Crystal & Space group & Theory & Result \\
\hline
BrCl3H3P & Cm, No. 8 & r2SCAN+D3 & calculated smallest direct gap 2.66 eV \\
Co(OH)F & Pmn21 & r2SCAN+U+rVV10 & density ρ 4.38 g/cm3; signed distance to the hull of all other phases (positive above) -34 meV atom⁻¹ \\
B4MnY & Pbam, No. 55 & DFT-r2SCAN & highest magnetic moment on any atom 2.22 μB; spontaneous magnetization 0.00 T; absolute value of the spin polarization at EF 0.0 %; energy advantage of parallel spin alignment over the best alternative arrangement -18 meV per magnetic atom \\
TlGa2F7 & C2/m & r2SCAN+rVV10 & magnetic moment per atom 0.00 μB per atom \\
alpha-NbPd3 & - & DFT-r2SCAN & density ρ 11.21 g/cm3; cohesive energy per atom 5.12 eV/atom; DOS(EF) 0.46 per eV per atom \\
L12 Ni3Pt & Pm-3m & DFT-r2SCAN & smallest principal plasma frequency 6.82 eV; max. eigenvalue of the ωp tensor 6.82 eV; r.m.s. velocity on the Fermi surface 4.02 10⁵ m/s; resistivity–MFP product 5.6 10⁻¹⁶ Ω m²; ρ0λ along the optimal transport axis 5.6 10⁻¹⁶ Ω m²; resistivity × electron MFP, worst axis 5.6 10⁻¹⁶ Ω m² \\
O2PtRb2 & Immm, No. 71 & DFT-HSE06 & calculated smallest direct gap 3.37 eV \\
MgO4Se3Y4 & R-3m, No. 166 & DFT-r2SCAN & magnetic moment per atom 0.00 μB per atom \\